Calculated properties

Ag2GeSe2S (space group Cmc21) / DFT (r2SCAN) / electronic contribution to the dielectric constant from r2SCAN: 8.58